First-principles data

According to DFT-HSE06, substitutional As on the Ga site in cubic Ga3AlP4 in P-43m, cubic (ordered phase of the alloy) has a distance from the As atom to its nearest neighbour, P (charge +2) of 2.34 Å, a displacement of the As atom from the lattice site (charge +2) of 0.01 Å, a distance from the As atom to its nearest neighbour, P (charge 0) of 2.49 Å and a displacement of the As atom from the lattice site (charge 0) of 0.01 Å.